Computed values

RPBE on rescaled r2SCAN geometries predicts that a free-standing wire, 1.05 nm across and running along [100], of nickel disilicide [Fm3̄m] (36 atoms per repeat, as Ni12Si24) (remark: this method missed its lab check on elements' work functions) has a work function of 4.40 eV.
rev-vdW-DF2 gives an adlayer of Cp on Al/Ni-terminated NiAl(110) (0.94 nm² cell) a work function at an adsorbate density of 1.1 nm⁻² of 4.08 eV, a Δq_Bader per adsorbate (mean, negative for electron gain) at 1.1 nm⁻² of -0.88 e, a work function at an adsorbate density of 2.1 nm⁻² of 3.58 eV, a Δq_Bader per adsorbate (mean, negative for electron gain) at 2.1 nm⁻² of -0.93 e, a work function at an adsorbate density of 3.2 nm⁻² of 4.25 eV and a Δq_Bader per adsorbate (mean, negative for electron gain) at 3.2 nm⁻² of -0.73 e.
RPBE on rescaled r2SCAN geometries predicts that a free-standing (101̄0) slab, 0.47 nm thick, of osmium [P6₃/mmc] (4 atomic layers, both faces Os-terminated and cut 0.79 Å above the next layer) (remark: this method missed its lab check on elements' work functions) has a work function of 4.91 eV.
rev-vdW-DF2 gives H adatom overlayer on Mo(110) (1.12 nm² cell) a work function at an adsorbate density of 8.0 nm⁻² of 4.79 eV, a Δq_Bader per adsorbate (mean, negative for electron gain) at 8.0 nm⁻² of -0.45 e, a work function at an adsorbate density of 10.7 nm⁻² of 4.84 eV, a Δq_Bader per adsorbate (mean, negative for electron gain) at 10.7 nm⁻² of -0.44 e, a work function at an adsorbate density of 14.3 nm⁻² of 4.85 eV and a Δq_Bader per adsorbate (mean, negative for electron gain) at 14.3 nm⁻² of -0.43 e.
rev-vdW-DF2 predicts that EtCp-covered CoSi(100) with Co/Si termination (1.56 nm² cell) has a work function at an adsorbate density of 2.6 nm⁻² of 4.00 eV, a Δq_Bader per adsorbate (mean, negative for electron gain) at 2.6 nm⁻² of -0.63 e, a work function at an adsorbate density of 3.8 nm⁻² of 3.93 eV and a Δq_Bader per adsorbate (mean, negative for electron gain) at 3.8 nm⁻² of -0.55 e.
rev-vdW-DF2 gives Ga adatom on a free-standing 1H-NbS₂ monolayer with a V_S2 column vacancy (top and bottom S of the same column missing) (where it lands, in a periodic sheet of 46 atoms) an adatom-side work function of 5.82 eV.
rev-vdW-DF2 predicts that CH₃/Al₃Ta(110) adlayer system with Al termination (1.4 nm² cell) (remark: the surface itself rearranges; may be far too high, as forms that rebuild the surface were set aside) has a work function at an adsorbate density of 12.9 nm⁻² of 4.49 eV and a Δq_Bader per adsorbate (mean, negative for electron gain) at 12.9 nm⁻² of -0.75 e.
r²SCAN predicts that a free-standing 0.48 nm diameter [0001] nanowire of MoP [P-6m2] (4 atoms per repeat, as Mo2P2) (remark: this method missed its lab check on elements' work functions; partly reconstructed from the ideal cut; counted from a Fermi level inside its gap) has a work function of 3.78 eV.
r²SCAN predicts that a free-standing 0.76 nm thick (110) film of Cu [Fm-3m] (6 atomic layers, with 5.5 H atoms/nm² adsorbed in an ordered layer on the top face) (remark: this method missed its lab check on elements' work functions) has a mean work function φ (upper and lower surfaces) of 4.67 eV.
rev-vdW-DF2 gives an adlayer of CH3 on Si-terminated IrSi(011) (axes b < a < c) (1.57 nm² cell) a work function at an adsorbate density of 6.4 nm⁻² of 4.43 eV, a Δq_Bader per adsorbate (mean, negative for electron gain) at 6.4 nm⁻² of -0.54 e, a work function at an adsorbate density of 7.6 nm⁻² of 4.38 eV, a Δq_Bader per adsorbate (mean, negative for electron gain) at 7.6 nm⁻² of -0.48 e, a work function at an adsorbate density of 8.9 nm⁻² of 4.30 eV and a Δq_Bader per adsorbate (mean, negative for electron gain) at 8.9 nm⁻² of -0.44 e.
r2SCAN+rVV10 gives pseudomorphic rhodium on iridium (100) (2 monolayers) a work function of 5.18 eV, a nearest-neighbor distance from the first layer to substrate Ir of 2.70 angstrom, a net atomic charge from Bader analysis, per first-layer atom of 0.11 e, an absolute Hirshfeld spin moment per atom of the top layer of 0.00 μ_B and a d-band center of the topmost atomic layer (EF = 0) of -1.70 eV.
RPBE on rescaled r2SCAN geometries gives a free-standing wire, 0.74 nm across and running along [100], of platinum silicide [Pnma] (16 atoms per repeat, as Pt8Si8) (remark: this method missed its lab check on elements' work functions; partly reconstructed from the ideal cut; counted from a Fermi level inside its gap) a work function of 4.66 eV.
rev-vdW-DF2 gives N-terminated ε-TaN(101̄1) covered with atomic fluorine (1.12 nm² cell) (remark: the surface itself rearranges; at best metastable in rev-vdW-DF2; may be far too high, as forms that rebuild the surface were set aside) a work function at an adsorbate density of 19.7 nm⁻² of 7.31 eV and a Δq_Bader per adsorbate (mean, negative for electron gain) at 19.7 nm⁻² of -0.59 e.
rev-vdW-DF2 gives (CH₃)₃CN(ads) on tetragonal WSi₂(112), Si termination (1.24 nm² cell) a work function at an adsorbate density of 0.8 nm⁻² of 4.10 eV, a Δq_Bader per adsorbate (mean, negative for electron gain) at 0.8 nm⁻² of -1.43 e, a work function at an adsorbate density of 1.6 nm⁻² of 3.71 eV, a Δq_Bader per adsorbate (mean, negative for electron gain) at 1.6 nm⁻² of -1.44 e, a work function at an adsorbate density of 2.4 nm⁻² of 3.39 eV and a Δq_Bader per adsorbate (mean, negative for electron gain) at 2.4 nm⁻² of -1.45 e.
RPBE//r2SCAN+rVV10 predicts that initially clean Au(100) after adsorption of 8.9 Br atoms per nm² (1.34 nm² cell) (remark: a rebuilt layer, which a real surface needn't reach; r2SCAN+rVV10 missed its lab check on level shifts) has a work function of 5.87 eV and a work function change relative to the unmodified surface of 1.02 eV.
r2SCAN+rVV10 gives pseudomorphic gold on platinum (110) (2 monolayers) (remark: the slab's magnetism may be an artefact) a work function of 5.11 eV, a nearest-neighbor distance from the first layer to substrate Pt of 2.86 angstrom, a net atomic charge from Bader analysis, per first-layer atom of 0.04 e, an absolute Hirshfeld spin moment per atom of the top layer of 0.01 μ_B and a d-band center of the topmost atomic layer (EF = 0) of -3.43 eV.